LDA predicts that Sb at the Sn position in Cu₇Sn (space group Fm-3m) (1 in 4) has a density of states within about 0.4 eV of the Fermi energy of 0.300 states/eV per atom. revTPSS predicts that a neutral P-on-Sb antisite (site 2 of 5) in In₆PSb₅ (space group Cm) (36-atom cell, from the pure elements) (remark: doubtful: it includes the strain energy of another functional's geometry) has a formation energy E_f of 0.00 eV. HSE predicts that Co₂ZnSi (space group Fm-3m) has an average Fermi velocity of 4.461 10⁵ m/s. HISS gives the iron monosilicide (110) surface (space group Pm-3m) (9.7 Å film) a density of states within about 0.2 eV of the Fermi energy of 0.177 states/eV per atom. PET-OMat-S (machine-learned potential) predicts that a neutral Ba vacancy (14-fold site) in Ba3In3Ga2 (space group P63/mmc) (32-atom cell, from the pure elements) has a formation energy E_f of 1.89 eV. GGA-PBEsol predicts that Ba₄SrPbCa₂Se₆S₂ (space group P1) (remark: doubtful) has a harmonic mean of the directional hole effective masses of 0.693 m₀. HSEsol gives Cd at the Al position (next to 11 Mo and 1 Nb) in NbMo₁₁Al₄ (space group Amm2) (1 in 8) a density of states within about 0.4 eV of the Fermi energy of 0.295 states/eV per atom. HSE gives S substituting for As (site 1 of 3) in Ga4NAs3 (space group Pm) (1 in 12) a calculated gap between the highest occupied and lowest unoccupied levels of 0.000 eV. GGA-PBEsol gives Al at the B position in alpha-molybdenum diboride (1 in 16) a density of states within about 0.4 eV of the Fermi energy of 0.482 states/eV per atom. r2SCAN+D3(BJ) predicts that Pd8Zn2P (space group P4/mmm) has a density of states within about 0.4 eV of the Fermi energy of 0.620 states/eV per atom. HSE gives C at the N position in Sc₃InN₂ (space group P6₃/mmc) (1 in 12) (remark: doubtful) a density of states within about 0.4 eV of the Fermi energy of 0.273 states/eV per atom. HSE gives the Sc₆PtSe₂ (10-10) surface (space group P-62m) (6.5 Å film) (remark: doubtful: it includes the strain energy of another functional's geometry) a surface formation energy of 0.67 J/m^2.